DFT results

transition-state theory on r²SCAN+rVV10 predicts that the reaction O-H* + O-Si(nPr)Cl2* → (O)2Si(nPr)Cl* + HCl (later ligand exchange; following O-H* + Si(nPr)Cl3 → O-Si(nPr)Cl2* + HCl; the grafted Si is bonded to one O of the surface) on amorphous SiO2 with 4.1 OH per nm² (1.45 nm² cell) (remark: this method missed its lab check on barriers; a higher saddle may lie on the way; one patch of a glass that a learned potential made) has a log k (base 10, s⁻¹), 100 °C of -4.5, a log k (base 10, s⁻¹), 200 °C of -1.1, a log k (base 10, s⁻¹), 300 °C of 1.1 and a log k (base 10, s⁻¹), 400 °C of 2.6. transition-state theory on HSE06-D3(BJ)//r²SCAN+rVV10 predicts that the reaction C2H4(g) → C2H4* (addition to dangling bonds; one C atom bonds to each site) at the two atoms of one dimer (bare Ge and bare Ge) on otherwise H-covered Si(001)-2×1 (2.36 nm² cell) (remark: r2SCAN+rVV10 missed its lab check on barriers) has a log10 of the rate constant in s⁻¹ from the adsorbed state at 800 °C of 10.6 and a log10 of the rate constant in s⁻¹ from the adsorbed state at 1000 °C of 10.9.